First-principles data

a single Ti-for-Ni substitution 4.3 Å under the terminating Al plane of NiAl(100) was studied in RPBE on rescaled rev-vdW-DF2 geometries (remark: the same calculation in rev-vdW-DF2 missed its lab check on pure metals; the clean slab may be magnetic), where its substitution energy of Ti for Ni relative to solid Ti and ferromagnetic bulk Ni equals 1.81 eV. Within RPBE on rescaled rev-vdW-DF2 geometries, substitutional Zr on the Si site 2.3 Å below the Mo/Si-terminated (110) surface of tetragonal MoSi₂ (relaxed Zr position: off-site) (remark: the same calculation in rev-vdW-DF2 missed its lab check on pure metals; a host atom moved far off its site) is found to have an E_f(Zr_Si) with respect to solid Zr and Si of 1.45 eV and a segregation energy relative to the equivalent site 4.5 Å below the surface (negative if this site is favored) of -0.45 eV. substitutional Ag on a top-layer Si site of the Si/Ti-terminated C54 TiSi₂(131) surface (indexed with a < b < c) was studied in RPBE on rescaled rev-vdW-DF2 geometries (remark: the same calculation in rev-vdW-DF2 missed its lab check on pure metals), where its E_f(Ag_Si) with respect to solid Ag and Si equals 0.88 eV and its segregation energy relative to the equivalent site 4.6 Å below the surface (negative if this site is favored) equals -1.39 eV. Within r²SCAN+rVV10 on rescaled rev-vdW-DF2 geometries, a substitutional niobium impurity on a host site 0.7 Å below the stepped (211) face of rhodium (remark: the same calculation in rev-vdW-DF2 missed its lab check on pure metals; the slab may have a lower magnetic state) is found to have an E_f(Nb_Rh) with respect to solid Nb and Rh of -1.97 eV and a segregation energy relative to the equivalent site 4.5 Å below the surface (negative if this site is favored) of -0.21 eV. Within BEEF-vdW on rescaled rev-vdW-DF2 geometries, Pt in place of one Zr atom 4.3 Å below the Si-terminated ZrSi2(021) surface (axes c < a < b) (remark: the same calculation in rev-vdW-DF2 missed its lab check on pure metals) is found to have an E_f(Pt_Zr) with respect to solid Pt and Zr of 2.96 eV and a segregation energy relative to the equivalent site 4.6 Å below the surface (negative if this site is favored) of 0.19 eV. Within r²SCAN+rVV10 on rescaled rev-vdW-DF2 geometries, Ni-doped Mo(100) (one substitutional dopant, site 4.6 Å below the surface) (remark: the same calculation in rev-vdW-DF2 missed its lab check on pure metals; run without spin, though it may be magnetic) is found to have a substitutional formation energy referenced to ferromagnetic solid Ni and to solid Mo of 1.06 eV. Within rev-vdW-DF2, Sn substituting for one Ti atom at a depth of 5.1 Å in Si/Ti-terminated TiSi(210) (axes labelled so that b < c < a) (remark: this method missed its lab check on pure metals) is found to have a substitutional defect formation energy with chemical potentials from solid α-Sn and solid Ti of 4.56 eV. Within r²SCAN+rVV10 on rescaled rev-vdW-DF2 geometries, Zn in place of one Ni atom in the top plane of the ferromagnetic Ni(100) surface (remark: the same calculation in rev-vdW-DF2 missed its lab check on pure metals) is found to have a substitution energy of Zn for Ni relative to solid Zn and ferromagnetic bulk Ni of -0.99 eV and a segregation energy relative to the equivalent site 5.2 Å below the surface (negative if this site is favored) of -0.59 eV. Within r²SCAN+rVV10 on rescaled rev-vdW-DF2 geometries, Rh-doped Ru(0001) (one substitutional dopant, site 2.1 Å below the surface) (remark: the same calculation in rev-vdW-DF2 missed its lab check on pure metals) is found to have an E_f(Rh_Ru) with respect to solid Rh and Ru of 0.17 eV and a segregation energy relative to the equivalent site 4.2 Å below the surface (negative if this site is favored) of 0.22 eV. Within RPBE on rescaled rev-vdW-DF2 geometries, Nb in place of one Si atom 2.6 Å below the Si/Ti-terminated Ti5Si3(0001) surface (remark: the same calculation in rev-vdW-DF2 missed its lab check on pure metals) is found to have an E_f(Nb_Si) with respect to solid Nb and Si of 2.97 eV and a segregation energy relative to the equivalent site 5.1 Å below the surface (negative if this site is favored) of -0.31 eV.